DFT results

formula; space group; system; functional; remark; result
rhombohedral GeInSbTe4; #160; -; rVV10; doubtful; density of states within about 0.2 eV of the Fermi energy 0.639 states/eV per atom
cubic NaS; #225; at 6 GPa; PBEsol; -; "density of states within about 0.2 eV of the Fermi energy 1.532 states/eV per atom; average v_F 2.420 10⁵ m/s"
WTiSi2; Pmm2; +1% biaxial strain in the (001) plane; WC; -; "density of states within about 0.2 eV of the Fermi energy 0.406 states/eV per atom; average v_F 6.001 10⁵ m/s"
L21 Ni2MnGe; -; -; PBE; -; "density of states within about 0.2 eV of the Fermi energy 0.672 states/eV per atom; average v_F 4.079 10⁵ m/s; spin polarisation near the Fermi level -23.88 %; largest single-site spin moment (m_max) 3.434 Bohr magnetons"